{"formula": "product complex of the gas-phase oxygen transfer Ru(cymene) + N2O → RuO(cymene) + N2", "case": "triplet; cymene: p-cymene", "xc": "ωB97X-D3(BJ)", "Ru–N distance for the extra bond between the two reactants [Å]": 2.06, "bond order (Mayer) of the additional Ru···N bonding interaction between the reactants": 0.43, "Hirshfeld charge of the first reactant fragment [e]": 0.37, "net unpaired spin population on the atoms from the first reactant": 1.13}
{"formula": "the gas-phase protolysis RuOF4 + HN(CH3)2 → RuO(N(CH3)2)F3 + HF", "xc": "ωB97X-D3(BJ)", "Ru-N bond length in the first product (bond formed by the reaction) [Å]": 1.82, "Mayer bond order of the new Ru-N bond in the first product": 1.20, "first product's Hirshfeld charge on ruthenium [e]": 0.90, "r_H–F (new bond in product 2) [Å]": 0.93, "Mayer bond order of the new H-F bond in the second product": 0.97}